First-principles data

| Formula | Symmetry | System | Functional | ΔH_f of the defect at E_F = E_VBM + E_g/2 in its most favorable growth limit [eV] |
|---|---|---|---|---|
| wurtzite GaN | P63mc | zinc dopant on a gallium site | the study of a defect (r2SCAN, against HSE06's band edges, with one trapped carrier's self-interaction removed) | 1.53 |